DFT results

A surface Ti atom (bonded to 5 O, and to Cl of the adsorbate; 0.7 Å below the adsorbate-free surface's top heavy atom) beside reacted SiH2Cl2 (split into ClH2Si (on O and Ti) and Cl (on Ti)) on bare TiO2 anatase (101) surface (surface coverage 0.86 nm⁻²) was studied in PBEsol ΔSCF on r²SCAN+rVV10 geometries (remark: its lab check passed, but had no case like this; other products may be lower; less sure, as electrons probably drifted into a level that the hole pulls down; less sure for a transition metal in a compound), where its Ti 2p3/2 core-level shift with respect to the substrate line equals 0.11 eV.